First-principles data

Crystal  Space group  Theory  Average volume per atom [Å^3/atom]
SrTiF₆ (strontium hexafluorotitanate)  R-3m  r2SCAN  13